Within r2SCAN, the (101) surface plane of chalcopyrite NaPN2 (remark: may be polar) is found to have a surface energy of 2.04 J m-2. The (01-13) surface plane of Ni2Cr2Ge2O9 [P-3c1, #165] was studied in r²SCAN+U, where its surface energy equals 1.48 J m-2. Within r2SCAN, the (101) surface plane of Sr2MnWO6 [P2_1/c, #14] is found to have a surface energy of 1.15 J m-2. Within r²SCAN+rVV10, the (30-31) surface plane of SrHfSe3 [P6_3/mmc, #194] (remark: perhaps lowered by a distortion) is found to have a surface energy of 0.33 J m-2. The (100) surface of rock-salt MnN [Fm-3m] was studied in r2SCAN, where its surface energy equals 0.98 J m-2. Within r2SCAN, the (10-14) surface plane of InSi8P [R3m, #160] (remark: may be polar) is found to have a surface energy of 1.30 J m-2. Within r2SCAN, the (110) surface plane of Tl2Ru2O7 pyrochlore is found to have a surface energy of 0.98 J m-2. The (150) surface plane of Au2Hg [Immm, #71] was studied in r²SCAN+rVV10 (remark: perhaps lowered by a distortion), where its surface energy equals 0.91 J m-2. Within r2SCAN, the (201) surface plane of NaRuO2 [C2/m, #12] is found to have a surface energy of 1.22 J m-2. The (11-20) surface plane of Mo3C2 [R-3c, #167] was studied in r2SCAN, where its surface energy equals 2.86 J m-2. The (10-11) surface plane of SrZn2N2 [P-3m1, #164] was studied in r2SCAN, where its surface energy equals 0.94 J m-2. The (121) surface of SiB2C4SOClF27 [P1] was studied in r²SCAN+D4, where its surface energy equals 0.07 J m-2. The (10-14) surface of Sc4BeB3O2 [P-6m2] was studied in r2SCAN, where its surface energy equals 1.84 J m-2. Within PBEsol, the (103) surface plane of TiTaO4 [I-4m2, #119] is found to have a surface energy of 1.00 J m-2. Within r2SCAN, the (10-11) surface plane of TlSn4 [R-3m, #166] is found to have a surface energy of 0.36 J m-2. The (012) surface of GeSi2O6 [P212121] was studied in r2SCAN (remark: may be polar), where its surface energy equals 1.98 J m-2. The (22-1) surface of Hg2WO4 [C2/c] was studied in r2SCAN, where its surface energy equals 0.30 J m-2. Within r2SCAN, the (211) surface plane of TiNbRu2 [Pm-3m, #221] is found to have a surface energy of 2.52 J m-2. The (103) surface plane of PaTa2B3O12 [I4_1/amd, #141] was studied in r2SCAN, where its surface energy equals 0.61 J m-2. The (0001) surface plane of W3N2 [R-3m, #166] was studied in r2SCAN, where its surface energy equals 2.39 J m-2. Within r2SCAN, the (101) surface plane of ZnSb2 [I4_1/amd, #141] is found to have a surface energy of 0.45 J m-2. Within r2SCAN, the (001) surface plane of Cs2CdTiMo4O16 [P-1, #2] is found to have a surface energy of 0.20 J m-2. The (100) surface plane of NaGeVO5 [P2_1/c, #14] was studied in r²SCAN+rVV10, where its surface energy equals 0.79 J m-2. Within r2SCAN, the (10-10) surface plane of BeTe [P6_3mc, #186] is found to have a surface energy of 0.50 J m-2. The (100) surface plane of FeCu [P4/mmm, #123] was studied in r2SCAN, where its surface energy equals 2.26 J m-2. Within PBEsol, the (01-18) surface plane of V3C2H [R-3m, #166] is found to have a surface energy of 2.08 J m-2. The (100) surface plane of BaYAlTiO6 [Cm, #8] was studied in r2SCAN, where its surface energy equals 1.26 J m-2. The (102) surface plane of AlBN2 [I-42d, #122] was studied in r2SCAN, where its surface energy equals 2.10 J m-2. Within r²SCAN+rVV10, the (111) surface plane of SbBr4 [P-43m, #215] is found to have a surface energy of 0.08 J m-2. The (31-5) surface plane of RbVCl6 [C2/c, #15] was studied in r²SCAN+rVV10, where its surface energy equals 0.21 J m-2. The (001) surface of Sr3LaTi4N8 [Pmm2] was studied in r2SCAN, where its surface energy equals 0.83 J m-2. The (101) surface plane of Ba2Hg(BO3)2 [Pnnm, #58] was studied in r2SCAN, where its surface energy equals 0.27 J m-2.